| Formula | Symmetry | Case | Theory | Remark | ¹⁷⁷Hf isotropic hyperfine parameter a<sub>iso</sub> [MHz] | ¹⁷⁷Hf anisotropic hyperfine parameter b (A∥ = a + 2b) [MHz] |
|---|---|---|---|---|---|---|
| monoclinic hafnium oxide | P2<sub>1</sub>/c, monoclinic | (Va<sub>O</sub>–Ba<sub>Hf</sub>) defect complex, charge -1, spin 1/2, on the O site with 3 Hf at a mean 2.08 Å, about C1 symmetry, nucleus: Hf with 7 O at 2.03 to 2.26 Å, 3.5 Å from the atom with the most spin | PBEsol on HSE06 geometries | hardly checked against measurements for such a metal; the orbital term is left out, and may be large; the isotropic part lacks core polarization | 21.5 | 0.84 |